Simulation summary

* Si(111), with one CH3 on each top Si atom, etch step (*Si)3Si(CH3) + H2O(g) → (*Si)3Si(OH) + CH4(g) (H2O replacing CH3), surface unit cell of 1.15 nm²: RPBE//r2SCAN+rVV10 (remark: r2SCAN+rVV10 missed its lab check on barriers) ΔE‡ relative to the adsorbed state 3.22 eV, energy of the transition state relative to the isolated reactants 3.27 eV, Ea,rev (from the adsorbed products) 4.25 eV, overall barrier including desorption (largest rise from any state to a later one) 3.27 eV
* single Fe atom on free-standing ML 1T-PtS2 with a top-bottom S vacancy pair at the shortest possible separation: r2SCAN+rVV10 (remark: this method missed its lab check; the empty opening is metastable; a lower state that displaces an atom of the sheet isn't counted) adsorption energy at the most stable site, relative to the isolated atom (positive = bound) 4.59 eV, energy at the most stable site relative to bulk Fe 0.30 eV, lowest-energy-site energy with respect to an adatom on the pristine monolayer -2.19 eV
* InGaZnO4 (amorphous, low density, 5.24 g/cm³), O atom (bonded to 1 In and 3 Zn; 2.90 Å from the defect) at an O vacancy holding one H (charge -1; as H on metal; the missing O was bonded to 1 In, 1 Ga and 1 Zn; nearest metals Ga at 1.7 Å, Zn at 1.9 Å, Zn at 2.9 Å, In at 3.2 Å and In at 3.6 Å): LAK on r2SCAN geometries (remark: such values missed their lab check; a learned potential made the glass; it may ionize in a larger cell; metals trap two of the electrons, and in HSE06 such forms are almost never as stable as charge +1) ¹⁷O quadrupolar coupling constant C_Q 2.51 MHz
* B2 ScRh (Pm-3m), r2SCAN structure: r2SCAN + Boltzmann transport with a constant mean free path (remark: this method missed its lab check; the bands' parts of the mean Hall coefficient nearly cancel, so unequal scattering could change even its sign) 295 K ordinary Hall coeff. (low field, − for electrons, + for holes) 1.54 ×10⁻¹⁰ m³/C
* dissociation of adsorbed NH2 into adsorbed NH and H on Ir(211): rev-vdW-DF2 (remark: not checked against measurements) ΔEr (each adsorbed species calculated separately) 0.11 eV
* antipolar orthorhombic Hf0.5Zr0.5O2 (space group Pbca) with substitutional scandium at 6.25% of cation sites, charge-compensating vacancies at 1.56% of O sites and uncompensated vacancies at another 3.12% of O sites, σ = 0, single SQS configuration, Hf15Zr15Sc2O61: r2SCAN+rVV10 ECN(O) 3.4, average bond distance of O to its bonded neighbors 2.133 Å
* bare Ru(0001) surface, reaction RuCpEt(CO)2 → Ru(C5H5)Et(CO)* + CO* (RuCpEt(CO)2 = dicarbonyl(cyclopentadienyl)(ethyl)ruthenium) at a full inhibitor layer of aniline (bound by aniline → C6H6N* + ½ H2; 1.9 per nm²), less one molecule per cell,, lateral cell area 1.57 nm², under 10 Pa of gas: transition-state theory on rev-vdW-DF2//r2SCAN+rVV10 (remark: not checked against measurements; with estimated vibrations) log10(net TOF / s⁻¹) at 150 °C, without competing reactions 4.2, log10(net TOF / s⁻¹) at 250 °C, without competing reactions 3.9, log10(net TOF / s⁻¹) at 350 °C, without competing reactions 3.6
* zinc-blende GeSi, Nb dopant on a Si site, under the most favourable growth conditions for the dopant, Δμ_Nb = -1.6 eV and Δμ_Si = 0 eV relative to the elemental phases: r2SCAN with HSE06 band edges (remark: not checked against measurements) formation energy in the +1 charge state with the Fermi level at the valence band maximum 4.31 eV, formation energy in the 0 charge state with the Fermi level at the valence band maximum 4.42 eV, formation energy in the -1 charge state with the Fermi level at the valence band maximum 4.92 eV, defect formation energy with EF halfway between the VBM and CBM 4.37 eV
* gas-phase dissociative ionization e⁻ + SiMe2(NMe2) → SiMe(NMe2) + CH3⁺ + 2 e⁻: r2SCAN-D4//ωB97X-D3(BJ) (remark: not checked against measurements) reaction threshold energy from thermochemistry at 0 K 12.26 eV
* gas-phase oxygen transfer Pt(CH3)2(cod) + N2O → PtO(CH3)2(cod) + N2, cod: 1,5-cyclooctadiene: transition-state theory with Eckart tunneling on ωB97M-V//ωB97X-D3(BJ) (remark: this method missed its lab check on rates) log10(k∞/cm³ molecule⁻¹ s⁻¹) at 100 °C -40.5, log10(k∞/cm³ molecule⁻¹ s⁻¹) at 200 °C -34.6, log10(k∞/cm³ molecule⁻¹ s⁻¹) at 300 °C -30.8, log10(k∞/cm³ molecule⁻¹ s⁻¹) at 400 °C -28.0
* elementary step Mo(NH3)F2* → MoF2* + NH3* on the Mo/N termination of β-Mo2N(001): rev-vdW-DF2 Mo-N bond length in the transition state (breaking bond) 2.68 Å, modulus of the imaginary harmonic frequency of the transition structure on a rigid slab 56 cm⁻¹, net adsorbate charge at the transition state from Bader analysis -0.39 e, ΔE_ZPE‡ for the forward reaction -0.02 eV
* wurtzite Al0.75Sc0.25N carrying Mg on the cation sublattice at 2.08% site occupancy and O on the anion sublattice at 2.08% site occupancy, unstressed single-domain crystal, disorder represented by a single Al35Sc12MgN47O quasirandom cell: r²SCAN (remark: not checked against measurements) piezoelectric modulus e33 2.22 C m⁻², piezoelectric modulus e31 -0.71 C m⁻², piezoelectric modulus e15 -0.27 C m⁻², e31,f -1.87 C m⁻²